First-principles data

When CuGaS2 (I-42d) is measured, the electron mass is 0.13 m_e (phase-shift-difference). GGA-PBEsol gives chalcopyrite copper gallium sulfide [#122] a CBM effective mass of 0.10 m_e. DFT-LDA predicts that InAl2PAs2 [Imm2] has a CBM effective mass of 0.09 m_e. r2SCAN meta-GGA gives tetragonal ordered ZrSi₀.₅Ge₀.₅O₄ [#82] (remark: doubtful) a CBM effective mass of 1.86 m_e. GGA-PBE predicts that rhombohedral AgLiO₆Ta₂ [#155] (1 + 1 superlattice) has a CBM effective mass of 0.63 m_e. DFT-LDA predicts that Sr2CuO2Br [R-3m] (remark: doubtful) has a CBM effective mass of 0.95 m_e. r2SCAN+D3(BJ) gives B1 sodium chloride a CBM effective mass of 0.40 m_e. r2SCAN meta-GGA predicts that orthorhombic silicon diselenide (SiSe₂) [#72] has a CBM effective mass of 0.56 m_e. TPSS gives TiSi2C3 [P63mc] a CBM effective mass of 0.94 m_e. GGA-PBEsol gives CsSc2CAs [P4mm] (remark: doubtful) a CBM effective mass of 2.23 m_e. GGA-PBEsol predicts that ScInB2N4 [P3m1] (1 + 1 superlattice) has a CBM effective mass of 0.39 m_e. GGA-PBE predicts that trigonal LiSScSe [#156] (4 + 4 superlattice) (remark: doubtful: differences from other cells or methods may come from unequal k-meshes, smearings or other settings) has a CBM effective mass of 1.18 m_e. When GaAs (phase not stated) is measured, the electron mass is 0.0665 m_e (Gamma6 band edge). PBE+D3 gives wurtzite gallium arsenide [#186] a CBM effective mass of 0.04 m_e. GGA-PBEsol gives tetragonal AsCa₄OP [#123] (2 + 2 superlattice) a CBM effective mass of 0.27 m_e. GLLB-SC gives monoclinic ordered Ga₀.₅Al₀.₅As₀.₅P₀.₅ [#6] (3 + 3 superlattice) a CBM effective mass of 0.14 m_e. LDA (VWN) gives PbBrCl [Cmmm] (1 + 1 superlattice) a CBM effective mass of 0.32 m_e. r2SCAN+rVV10 gives monoclinic ordered Sn₀.₅Ge₀.₅Se₀.₅Te₀.₅ [#6] a CBM effective mass of 0.20 m_e. DFT-LDA gives tetragonal InNaSe₂ [#122] a CBM effective mass of 0.19 m_e. r2SCAN meta-GGA predicts that hexagonal KPSn [#186] (remark: doubtful) has a CBM effective mass of 0.34 m_e. r2SCAN meta-GGA predicts that ZrSnGeSiO8 [Pm] (2 + 2 superlattice) has a CBM effective mass of 0.39 m_e. GGA-PBE predicts that monoclinic BiNa₂S₃SbTe [#8] (1 + 1 superlattice) has a CBM effective mass of 0.22 m_e. DFT-LDA predicts that tetragonal LiNaTe [#129] (remark: doubtful) has a CBM effective mass of 0.20 m_e. PBE+SOC gives tetragonal BaClF [#129] a CBM effective mass of 0.62 m_e. When GaN (F-43m) is measured, the electron mass is 0.15 m_e (zincblende). GGA-PBEsol gives zinc blende gallium nitride a CBM effective mass of 0.16 m_e. GGA-PBEsol gives KLiTaNbO6 [R3] (1 + 1 superlattice) (remark: doubtful: the result may have an error that comes from the set-up or the analysis) a CBM effective mass of 0.84 m_e. DFT-LDA predicts that hexagonal InGaO3 [P63/mmc] has a CBM effective mass of 0.21 m_e. GGA-PBE gives trigonal LuO₃Y [#156] (1 + 1 superlattice) a CBM effective mass of 0.46 m_e. revPBE predicts that trigonal ordered Sc₀.₅In₀.₅N [#156] (2 + 2 superlattice) has a CBM effective mass of 0.21 m_e. r2SCAN meta-GGA predicts that orthorhombic AgCsO [#63] (remark: doubtful) has a CBM effective mass of 0.98 m_e. GGA-PBE predicts that tetragonal ordered Ga₀.₅Al₀.₅Sb [#115] (remark: doubtful) has a CBM effective mass of 0.03 m_e. r2SCAN meta-GGA predicts that Sc2TaNbO8 [Cmmm] (1 + 1 superlattice) has a CBM effective mass of 0.97 m_e. GGA-PBEsol predicts that GeSiO4 [P21] has a CBM effective mass of 0.57 m_e. GLLB-SC predicts that SrSeS [Cmmm] (1 + 1 superlattice) has a CBM effective mass of 0.74 m_e.